Calculated properties

| Compound | Space group | Method | Enthalpy of formation [eV/atom] |
|---|---|---|---|
| Mg3Cu6AlGa2 | C2/m | optPBE-vdW | -0.13 |
| BaAgGaGe2 | I-4m2 | PET-MAD-S 1.6 (machine-learned potential) | -0.41 |